| compound | space group | case | theory | remark | result |
|---|---|---|---|---|---|
| rocksalt gallium monotelluride | - | P replacing Te, site fraction 1/16 | DFT (LDA) | - | near-Fermi-level density of states (DOS, window half-width ≈ 0.4 eV) 0.353 states/eV per atom |
| copper germanium sulphide | Imm2, no. 44 | Be replacing Ge, site fraction 1/5 | DFT-HSE06 | - | near-Fermi-level density of states (DOS, window half-width ≈ 0.4 eV) 0.162 states/eV per atom |
| PdPtCo2Ge2 | P4mm | - | DFT-HSE06 | - | near-Fermi-level density of states (DOS, window half-width ≈ 0.4 eV) 0.223 states/eV per atom; spin polarization P close to the Fermi level -19.28 %; largest on-site spin moment 1.495 μB |
| ScHfRhZn | F-43m | Ag substituting for Rh, 1 in 8 | HISS | - | near-Fermi-level density of states (DOS, window half-width ≈ 0.4 eV) 0.390 states/eV per atom |
| WTiMo2S8 | Pmm2, no. 25 | neutral missing S atom (next to 2 Mo and 1 W), 24 atoms/cell | rVV10 | - | near-Fermi-level density of states (DOS, window half-width ≈ 0.4 eV) 0.415 states/eV per atom |
| V7Rh | Im-3m, no. 229 | Au replacing Rh, site fraction 1/4 | DFT-PBEsol | - | near-Fermi-level density of states (DOS, window half-width ≈ 0.4 eV) 1.193 states/eV per atom |
| Sr3HfV2O9 | P-3m1, no. 164 | Bi replacing vanadium, site fraction 1/4 | BEEF-vdW | - | near-Fermi-level density of states (DOS, window half-width ≈ 0.4 eV) 0.154 states/eV per atom; spin polarization P close to the Fermi level 64.65 %; total spin moment ms of the cell 2 μB; largest on-site spin moment 0.980 μB |
| CaYPd6 | P-6m2, no. 187 | neutral missing Pd atom (site 2 of 2), 24 atoms/cell | r2SCAN+SOC | - | near-Fermi-level density of states (DOS, window half-width ≈ 0.4 eV) 0.550 states/eV per atom |
| BaRhAl6 | P4/mmm, no. 123 | Tl replacing Al (next to 5 Al), site fraction 1/24 | r2SCAN+SOC | - | near-Fermi-level density of states (DOS, window half-width ≈ 0.4 eV) 0.359 states/eV per atom |
| CaLa9Y2 | P4/mmm, no. 123 | - | WC | - | near-Fermi-level density of states (DOS, window half-width ≈ 0.4 eV) 1.551 states/eV per atom |
| Cr5Te4Se4 | C2/m, no. 12 | I replacing Te, site fraction 1/8 | DFT-PBEsol | - | near-Fermi-level density of states (DOS, window half-width ≈ 0.4 eV) 0.388 states/eV per atom; spin polarization P close to the Fermi level 75.91 %; total spin moment ms of the cell 29.07 μB; largest on-site spin moment 2.963 μB |
| La4CuO7 | C2/m, no. 12 | Hf replacing La (8-fold site), 25% Hf-doped | r2SCAN+SOC | - | near-Fermi-level density of states (DOS, window half-width ≈ 0.4 eV) 0.000 states/eV per atom |
| Ti4Cu3Al | P4mm | Mo substituting for Ti (site 2 of 4), 1 in 16 | DFT-PBEsol | - | near-Fermi-level density of states (DOS, window half-width ≈ 0.4 eV) 0.656 states/eV per atom |
| Nb3B2 | P4/mbm, no. 127 | - | TM | - | near-Fermi-level density of states (DOS, window half-width ≈ 0.4 eV) 0.315 states/eV per atom |
| La6SiP2S3 | C2/m, no. 12 | neutral missing La atom (next to 2 P, 3 S and 1 Si), 36 atoms/cell | DFT-r2SCAN | doubtful | near-Fermi-level density of states (DOS, window half-width ≈ 0.4 eV) 0.252 states/eV per atom |
| ScCu8Sn3 | P3m1 | neutral Cu vacancy (site 3 of 4), 36-atom cell | DFT-HSE06 | - | near-Fermi-level density of states (DOS, window half-width ≈ 0.4 eV) 0.291 states/eV per atom |
| L12 Fe3Ge | - | Hf replacing Fe, site fraction 1/24 | DFT-PBEsol | - | near-Fermi-level density of states (DOS, window half-width ≈ 0.4 eV) 0.982 states/eV per atom; spin polarization P close to the Fermi level -43.22 %; total spin moment ms of the cell 46.17 μB; largest on-site spin moment 2.304 μB |
| TiMo7 | P2/m | - | DFT-r2SCAN | - | near-Fermi-level density of states (DOS, window half-width ≈ 0.4 eV) 0.567 states/eV per atom |
| Co3Si | P6_3/mmc, no. 194 | - | HISS | - | near-Fermi-level density of states (DOS, window half-width ≈ 0.4 eV) 0.466 states/eV per atom |
| Fe3Pt4PdNi4 | Pm, no. 6 | neutral missing Fe atom (next to 5 Ni and 7 Pt), 24 atoms/cell | DFT-r2SCAN | - | near-Fermi-level density of states (DOS, window half-width ≈ 0.4 eV) 0.592 states/eV per atom; spin polarization P close to the Fermi level -42.52 %; total spin moment ms of the cell 26.54 μB; largest on-site spin moment 3.368 μB |
| Hf2ZrNbN4 | Pmm2 | neutral Nb-on-Zr antisite, 32-atom cell | DFT-r2SCAN | - | near-Fermi-level density of states (DOS, window half-width ≈ 0.4 eV) 0.311 states/eV per atom |
| Pd5Au6 | C2/m, no. 12 | Pt replacing Pd (next to 6 Au and 6 Pd), site fraction 1/15 | r2SCAN+SOC | - | near-Fermi-level density of states (DOS, window half-width ≈ 0.4 eV) 0.702 states/eV per atom |
| V8Ga4B3C | R3m, no. 160 | - | DFT (LDA) | - | near-Fermi-level density of states (DOS, window half-width ≈ 0.4 eV) 0.512 states/eV per atom |
| Mg4Pd3In | P4/mmm | neutral In vacancy, 32-atom cell | HSE12 | - | near-Fermi-level density of states (DOS, window half-width ≈ 0.4 eV) 0.267 states/eV per atom |